According to r2SCAN+SOC, Ag5SnSe6 [C2/m] has a density of states within about 0.4 eV of the Fermi energy of 0.408 states/eV per atom.

According to PBEsol+DMFT, a neutral Hf vacancy in HfNi2As2 [P-3m1] (30-atom cell) has a largest persistent d-electron local moment in the paramagnet of 0.077 Bohr magnetons and a maximum short-time (τ = 0) d-shell moment of 1.013 Bohr magnetons.

At the GW (G0W0@r2SCAN) level, selenium replacing arsenic (Se_As) in As2 K2 Si1 [Ibam] (site fraction 1/12) shows a computed energy gap between occupied and unoccupied states of 1.100 eV.

At the r2SCAN meta-GGA level, Pb1 Sn2 Ti3 Zr3 [P6̄2m] shows a cell parameter a of 7.533 Å, a unit-cell parameter c of 3.864 Å, a volumetric mass density of 7.537 g/cm^3, a mean nearest-neighbour (NN) spacing of 2.851 Å and a mean bond length at the Ti site for 4-fold coordination of 2.790 Å.

At the rev-vdW-DF2 level, the (100) facet of Cd3 S4 Se2 Zn3 [C2] (18.1 Å thick layer) shows a valence band maximum below the vacuum level of 6.00 eV.

At the DFT (PBEsol) level, the (110) facet of Mn1 Ti2 Zr1 [P4/mmm] (4.2 Å thick layer) shows a workfunction of 3.99 eV.

According to HSE06 hybrid DFT, a neutral tantalum antisite on the hafnium site (Ta_Hf) (site 1 of 3) in Hf5 Ru6 Ta1 [Immm] (24-atom host supercell) has a density of states within about 0.4 eV of the Fermi energy of 0.415 states/eV per atom.

According to r2SCAN meta-GGA, iron replacing cobalt (Fe_Co) (13-fold site) in Co3 Sc1 Ti2 [P4/mmm] (site fraction 1/12) (remark: doubtful) has a cell parameter a of 3.023 Å, a unit-cell parameter c of 9.214 Å, an average distance from the dopant site to its 13 nearest neighbors of 2.772 Å and a lattice volume change on a per-atom basis of -0.104 %.